In-Ga-O in the amorphous phase (In:Ga at. ratio 3:1), Ga atom (neighbours O at 1.85, 1.86 and 1.92 Å; H at 1.57 Å; nearest metal In at 3.15 Å; 1.57 Å from the defect) at an O vacancy holding one H (charge +1; as H on metal; the missing O was bonded to 2 In and 1 Ga; nearest metals Ga at 1.8 Å, In at 2.6 Å, In at 2.6 Å, Ga at 2.9 Å and In at 3.6 Å) by DFT-r2SCAN (remark: such values missed their lab check; a learned potential made the glass) → ⁷¹Ga QCC (C_Q) -19.7 MHz, EFG asymmetry parameter η 0.82
amorphous Ga-Zn oxide (Ga:Zn = 5:1), Ga atom (bonded to 4 O at 1.79 to 1.83 Å), defect-free, quenched sample 2 by HSE06 on r²SCAN geometries (remark: such values missed their lab check; a learned potential made the glass; the sign means little, as η is near 1) → ⁷¹Ga QCC (C_Q) 14.6 MHz
melt-quenched amorphous InGaZnO4 (quench rate 270 K/ps), Ga atom (bonded to 4 O at 1.80 to 1.91 Å), non-defective cell, melt-quench realization 4 by r²SCAN with semicore states (remark: such values missed their lab check; a learned potential made the glass) → ⁷¹Ga QCC (C_Q) 23.5 MHz
amorphous mixed oxide of indium, gallium and zinc in the atomic proportions 2:2:1, Ga atom (bonded to 4 O at 1.84 to 1.95 Å), non-defective cell, melt-quench realization 7 by DFT-r2SCAN (remark: such values missed their lab check; a learned potential made the glass) → ⁷¹Ga QCC (C_Q) 18.0 MHz, EFG asymmetry parameter η 0.84
amorphous In-Ga-Zn oxide (In:Ga:Zn = 5:1:6), Ga atom (bonded to 4 O; 2.54 Å from the defect) at an O vacancy (charge +2; the missing O was bonded to 2 In and 1 Ga; nearest metals In at 2.2 Å, Ga at 2.5 Å, Zn at 3.2 Å, Zn at 3.3 Å and In at 3.3 Å) by LAK on r²SCAN geometries (remark: such values missed their lab check; a learned potential made the glass; includes a lasting rearrangement of the glass) → ⁷¹Ga QCC (C_Q) 25.3 MHz
amorphous mixed oxide of indium, gallium and zinc in the atomic proportions 1:4:1, Ga atom (neighbours O at 1.90, 1.90 and 1.91 Å; H at 1.56 Å; nearest metal Ga at 2.92 Å; 1.56 Å from the defect) at an O vacancy holding one H (charge -1; as H on metal; the missing O was bonded to 1 In and 2 Ga; nearest metals Ga at 1.4 Å, In at 1.9 Å, Ga at 2.1 Å, In at 3.4 Å and Ga at 3.5 Å) by DFT-r2SCAN (remark: such values missed their lab check; a learned potential made the glass; metals trap two of the electrons, and in HSE06 such forms are almost never as stable as charge +1) → ⁷¹Ga QCC (C_Q) 38.8 MHz, EFG asymmetry parameter η 0.56
amorphous mixed oxide of indium, gallium and zinc in the atomic proportions 2:1:1, Ga atom (bonded to 5 O at 1.84 to 2.21 Å), non-defective cell, melt-quench realization 3 by HSE06 on r²SCAN geometries (remark: such values missed their lab check; a learned potential made the glass) → ⁷¹Ga QCC (C_Q) -19.3 MHz
Ga2O3 (amorphous), Ga atom (bonded to 4 O; 3.80 Å from the defect) at interstitial H (charge -1; as H on metal; nearest metals Ga at 1.7 Å, Ga at 1.8 Å, Ga at 2.6 Å, Ga at 3.2 Å and Ga at 3.4 Å) by HSE06 on r²SCAN geometries (remark: such values missed their lab check; a learned potential made the glass; usually not the lowest form at this charge) → ⁷¹Ga QCC (C_Q) -20.9 MHz
amorphous mixed oxide of indium, gallium and zinc in the atomic proportions 4:2:3, Ga atom (bonded to 4 O; 3.64 Å from the defect) at an O vacancy holding one H (charge +1; as H on metal; the missing O was bonded to 2 In and 1 Ga; nearest metals Ga at 1.7 Å, In at 2.2 Å, In at 2.3 Å, Zn at 2.7 Å and Zn at 3.5 Å) by LAK on r²SCAN geometries (remark: such values missed their lab check; a learned potential made the glass) → ⁷¹Ga QCC (C_Q) 12.8 MHz
amorphous In-Ga-Zn oxide (In:Ga:Zn = 2:3:1), Ga atom (bonded to 5 O at 1.90 to 1.97 Å), defect-free, quenched sample 1 by HSE06 on r²SCAN geometries (remark: such values missed their lab check; a learned potential made the glass) → ⁷¹Ga QCC (C_Q) -14.1 MHz
amorphous mixed oxide of indium, gallium and zinc in the atomic proportions 1:2:1, Ga atom (bonded to 4 O; 2.79 Å from the defect) at interstitial H (charge -1; as H on metal; nearest metals Ga at 1.6 Å, Ga at 2.4 Å, Ga at 2.7 Å, Ga at 2.8 Å and Zn at 3.4 Å) by LAK on r²SCAN geometries (remark: such values missed their lab check; a learned potential made the glass; usually not the lowest form at this charge) → ⁷¹Ga QCC (C_Q) 24.4 MHz
amorphous mixed oxide of indium, gallium and zinc in the atomic proportions 1:1:2, Ga atom (with a share of the trapped electrons; neighbours O at 1.83, 1.85 and 1.87 Å; nearest metal Ga at 2.56 Å; 1.56 Å from the defect) at an O vacancy (charge 0; the missing O was bonded to 1 In and 2 Ga; nearest metals Ga at 1.5 Å, Ga at 1.6 Å, In at 2.3 Å, Zn at 3.1 Å and Ga at 3.4 Å) by DFT-r2SCAN (remark: such values missed their lab check; a learned potential made the glass; the sign means little, as η is near 1) → ⁷¹Ga QCC (C_Q) 8.4 MHz, EFG asymmetry parameter η 0.91
amorphous mixed oxide of indium, gallium and zinc in the atomic proportions 3:1:1, Ga atom (with a share of the trapped electrons; neighbours O at 1.85, 1.85, 1.89 and 1.91 Å; nearest metal In at 2.95 Å; 2.2 Å from the defect) at an O vacancy (charge 0; the missing O was bonded to 3 In and 1 Ga; nearest metals In at 2.1 Å, In at 2.1 Å, Ga at 2.2 Å, In at 2.4 Å and In at 2.6 Å) by HSE06 on r²SCAN geometries (remark: such values missed their lab check; a learned potential made the glass; it may ionize in a larger cell) → ⁷¹Ga QCC (C_Q) 28.2 MHz, EFG asymmetry parameter η 0.57
amorphous In-Ga oxide (In:Ga = 1:2), Ga atom (neighbours O at 1.83, 1.87 and 1.88 Å; H at 1.59 Å; nearest metal In at 2.87 Å; 1.59 Å from the defect) at an O vacancy holding one H (charge +1; as H on metal; the missing O was bonded to 1 In and 2 Ga; nearest metals Ga at 1.9 Å, Ga at 2.0 Å, In at 2.3 Å, In at 3.3 Å and Ga at 3.5 Å) by DFT-r2SCAN (remark: such values missed their lab check; a learned potential made the glass) → ⁷¹Ga QCC (C_Q) -21.3 MHz, EFG asymmetry parameter η 0.45
amorphous mixed oxide of indium, gallium and zinc in the atomic proportions 2:1:2, Ga atom (neighbours O at 1.89, 1.90, 1.93 and 1.96 Å; H at 1.74 Å; nearest metal Zn at 2.78 Å; 1.74 Å from the defect) at interstitial H (charge -1; as H on metal; nearest metals Ga at 1.7 Å, Ga at 1.8 Å, In at 2.7 Å, Zn at 3.0 Å and Ga at 3.3 Å) by LAK on r²SCAN geometries (remark: such values missed their lab check; a learned potential made the glass; usually not the lowest form at this charge) → ⁷¹Ga QCC (C_Q) 20.7 MHz, EFG asymmetry parameter η 0.55
Ga-Zn-O in the amorphous phase (Ga:Zn at. ratio 1:2), Ga atom (bonded to 4 O; 3.41 Å from the defect) at interstitial H (charge -1; as H on metal; nearest metals Zn at 1.6 Å, Zn at 1.8 Å, Zn at 2.8 Å, Zn at 3.2 Å and Ga at 3.3 Å) by LAK on r²SCAN geometries (remark: such values missed their lab check; a learned potential made the glass; usually not the lowest form at this charge; includes a lasting rearrangement of the glass) → ⁷¹Ga QCC (C_Q) -9.6 MHz
amorphous mixed oxide of indium, gallium and zinc in the atomic proportions 4:1:1, Ga atom (bonded to 5 O at 1.88 to 2.07 Å), non-defective cell, melt-quench realization 1 by DFT-r2SCAN (remark: such values missed their lab check; a learned potential made the glass; the sign means little, as η is near 1) → ⁷¹Ga QCC (C_Q) 8.6 MHz, EFG asymmetry parameter η 0.99
amorphous mixed oxide of indium, gallium and zinc in the atomic proportions 1:3:2, Ga atom (bonded to 4 O; 3.13 Å from the defect) at interstitial H (charge -1; as a hydroxyl; nearest metals Zn at 2.4 Å, Zn at 2.5 Å, Zn at 2.8 Å, In at 2.9 Å and Ga at 2.9 Å) by DFT-r2SCAN (remark: such values missed their lab check; a learned potential made the glass; metals trap two of the electrons, and in HSE06 such forms are almost never as stable as charge +1) → ⁷¹Ga QCC (C_Q) -12.4 MHz, EFG asymmetry parameter η 0.26
Ga-Zn-O in the amorphous phase (Ga:Zn at. ratio 2:1), Ga atom (bonded to 4 O at 1.79 to 1.90 Å), non-defective cell, melt-quench realization 1 by HSE06 on r²SCAN geometries (remark: such values missed their lab check; a learned potential made the glass) → ⁷¹Ga QCC (C_Q) -21.1 MHz
amorphous mixed oxide of indium, gallium and zinc in the atomic proportions 1:1:4, Ga atom (bonded to 4 O at 1.82 to 1.90 Å), non-defective cell, melt-quench realization 4 by DFT-r2SCAN (remark: such values missed their lab check; a learned potential made the glass) → ⁷¹Ga QCC (C_Q) -18.7 MHz, EFG asymmetry parameter η 0.30
amorphous In-Ga-Zn oxide (In:Ga:Zn = 3:1:2), Ga atom (bonded to 4 O at 1.80 to 1.90 Å), defect-free, quenched sample 3 by r²SCAN with semicore states (remark: such values missed their lab check; a learned potential made the glass) → ⁷¹Ga QCC (C_Q) -17.8 MHz
amorphous mixed oxide of indium, gallium and zinc in the atomic proportions 5:1:3, Ga atom (bonded to 4 O at 1.85 to 1.93 Å), non-defective cell, melt-quench realization 2 by DFT-r2SCAN (remark: such values missed their lab check; a learned potential made the glass) → ⁷¹Ga QCC (C_Q) -10.9 MHz, EFG asymmetry parameter η 0.83
In-Ga-O in the amorphous phase (In:Ga at. ratio 1:5), Ga atom (bonded to 4 O; 2.33 Å from the defect) at interstitial H (charge +1; as a hydroxyl; nearest metals Ga at 2.3 Å, Ga at 2.6 Å, Ga at 2.6 Å, Ga at 2.7 Å and Ga at 2.9 Å) by DFT-r2SCAN (remark: such values missed their lab check; a learned potential made the glass) → ⁷¹Ga QCC (C_Q) 4.5 MHz, EFG asymmetry parameter η 0.74
Ga-Zn-O in the amorphous phase (Ga:Zn at. ratio 1:1), Ga atom (bonded to 4 O at 1.78 to 1.90 Å), non-defective cell, melt-quench realization 1 by r²SCAN with semicore states (remark: such values missed their lab check; a learned potential made the glass) → ⁷¹Ga QCC (C_Q) -24.8 MHz